Calculated properties

SOGGA predicts that a neutral missing Al atom (v(Al)) in Al2PdPt8 in P-1, triclinic (33-atom supercell) has an electronic density of states near the Fermi level (within about 0.4 eV) of 0.832 states/eV per atom.
r2SCAN+rVV10 gives Nb3Au2 in I4/mmm an electronic density of states near the Fermi level (within about 0.4 eV) of 0.607 states/eV per atom.